First-principles data

[DD-r2SCAN] zinc-blende GaAs in F-43m, As on Ga's site next to interstitial H, net spin 0 μB at charge +1 and 1 μB at charge 0, in a metastable form at charge +1 (remark: one charge is never the lowest (negative U); such values missed their lab check): vertical emission energy if radiative (electron capture at charge +1) = 0.63 eV, vertical photoionization energy (electron release from charge 0) = 0.88 eV, vertical emission energy if radiative (hole capture at charge 0) = 0.47 eV, vertical photoionization energy (hole release from charge +1) = 0.72 eV
[HSE06 hybrid DFT] β-Si3N4, technetium-on-silicon substitution, net magnetization 0 μB (q = -1), 1 μB (q = -2) (remark: such energies were too low in their lab check): vertical emission energy if radiative (electron capture at charge -1) = 0.29 eV, vertical photoionization energy (electron release from charge -2) = 1.98 eV, vertical emission energy if radiative (hole capture at charge -2) = 3.78 eV, vertical photoionization energy (hole release from charge -1) = 5.48 eV
[DD-r2SCAN] 4H-SiC, pair made of an arsenic-on-silicon substitution and a boron-on-carbon substitution, on the quasi-cubic site of C and the quasi-cubic site of Si, net spin 1 μB at charge +1 and 0 μB at charge 0 (remark: such values missed their lab check): vertical emission energy if radiative (electron capture at charge +1) = 2.89 eV, vertical photoionization energy (hole release from charge +1) = 0.61 eV
[HSE06 hybrid DFT] baddeleyite-type HfO2, pair made of an indium-on-hafnium substitution and a niobium-on-hafnium substitution, net magnetization 0 μB (q = 0), 1 μB (q = -1) (remark: such energies were too low in their lab check): vertical emission energy if radiative (electron capture at charge 0) = 0.78 eV, vertical photoionization energy (electron release from charge -1) = 2.63 eV
[DD-r2SCAN] wurtzite AlN in P63mc, Ca on Al's site next to interstitial H, net spin 1 μB at charge +1 and 0 μB at charge 0 (remark: such values missed their lab check): vertical emission energy if radiative (electron capture at charge +1) = 4.71 eV, vertical photoionization energy (electron release from charge 0) = 6.46 eV, vertical emission energy if radiative (hole capture at charge 0) = 0.19 eV, vertical photoionization energy (hole release from charge +1) = 1.93 eV
[HSE06 hybrid DFT] corundum (Al2O3), mercury-on-aluminum substitution, net magnetization 1 μB (q = +2), 2 μB (q = +1) (remark: such energies were too low in their lab check): vertical emission energy if radiative (electron capture at charge +2) = 6.66 eV, vertical photoionization energy (hole release from charge +2) = 1.46 eV
[DD-r2SCAN] m-ZrO2, arsenic-on-zirconium substitution, net magnetization 1 μB (q = 0), 0 μB (q = -1) (remark: one charge is never the lowest (negative U); the host also self-traps holes; such values missed their lab check): vertical emission energy if radiative (hole capture at charge -1) = 1.17 eV, vertical photoionization energy (hole release from charge 0) = 3.60 eV
[r2SCAN meta-GGA] Si, pair made of a substitutional carbon atom and a substitutional carbon atom, net magnetization 0 μB (q = 0), 1 μB (q = -1) (remark: the spin is unsure; may be a broken-symmetry spin state; the pair isn't bound at some charges; such energies were too low in their lab check): vertical emission energy if radiative (electron capture at charge 0) = 0.39 eV, vertical photoionization energy (electron release from charge -1) = 0.50 eV, vertical emission energy if radiative (hole capture at charge -1) = 0.28 eV, vertical photoionization energy (hole release from charge 0) = 0.38 eV